With r2SCAN+SOC, we obtain for CdS2Se10Zn11 (space group P1, No. 1) (dopants on nearby sites) (remark: doubtful: it includes the strain energy of another functional's geometry) a pair association energy (negative favors association) of -0.042 eV.

With r2SCAN, we obtain for Al2Sc3Zn4(010) (space group C2/m, No. 12) (t_film = 4.3 Å) (remark: doubtful: the cells may differ in a second way, such as a distortion that only some of them made, so their differences needn't come from the stated change) a work function of 4.18 eV.

Calculations on AuCuZr (space group P-6m2, No. 187) with EAM (force field) yield a volume per atom of 17.7 Å³ per atom.

Calculations on Hf2N4TiZr (space group C2/m, No. 12) with MACE-MPA-0 (machine-learned potential) yield a volume per atom of 11.4 Å³ per atom.

Calculations on a slab model of the (100) surface of Ag3Au2 (thickness ~10 Å, Cd replacing the outermost Ag atoms) with PBEsol yield a mean nearest-neighbour (NN) spacing of 2.766 Å, a vertical distance between the top and bottom atoms of 7.648 Å and a distance from a substituent to the closest unsubstituted atom of the slab of 2.747 Å.

Calculations on a Mg_{Ga} center (site 1 of 2) in 3R-gallium selenide (1/14 substitution) with r2SCAN+D3(BJ) yield a lattice parameter along the a axis of 3.792 Å, a length of lattice vector c of 23.68 Å, a mean dopant-site bond length (CN = 4) of 2.560 Å and a relative change in volume per atom of 0.152 %.

Calculations on NbNi2Pt6(100) (space group C2/m, No. 12) (t_film = 16.5 Å) with PBEsol yield a work function of 5.19 eV.

Calculations on a Hg_{Ag} center in Ag2Cs3KSb2 (space group Pm, No. 6) (1/8 substitution) with PBEsol (remark: doubtful) yield a net spin magnetization integrated over the cell of 0.249 μB and a maximum site-projected spin moment of 0.023 μB.

Calculations on As2IrRuSc (space group F222, No. 22) with HSE06 yield a theoretical energy gap of 0.00 eV.

With LDA+SOC, we obtain for a slab model of the (010) surface of BeSe2Zn (t_film ≈ 8 Å, surface ∥ parent {110}_cubic) an electron affinity of 3.38 eV.

With BEEF-vdW, we obtain for AsC2GeZr4(11-20) (space group P-6m2, No. 187) (t_film = 8.4 Å) a mean density of states in a window of roughly ±0.2 eV centred on E_F of 0.401 states/eV per atom.

With r2SCAN+D3(BJ), we obtain for a Sn_{In} center (site 1 of 4) in In4SSe3 (space group R3m, No. 160) (1/16 substitution) an energy of substitution of 1.53 eV.

Calculations on O substituting for B (next to 5 B and 1 C) in B13C2 (space group R-3m) (1 in 52) with BEEF-vdW (remark: doubtful: it includes the strain energy of another functional's geometry) yield an energy of substitution of 0.09 eV.

With r2SCAN, we obtain for Li2MgCd3Sc2Te8 (space group C2) an electron band mass of 0.51 m0.

With HSE06, we obtain for As3Ba4In4P (space group Pm, No. 6) a mean density of states in a window of roughly ±0.4 eV centred on E_F of 0.139 states/eV per atom.

With r2SCAN, we obtain for a Te_{I} center in AlCl6I (space group P21, No. 4) (1/6 substitution) a net spin magnetization integrated over the cell of 1 μB and a maximum site-projected spin moment of 0.330 μB.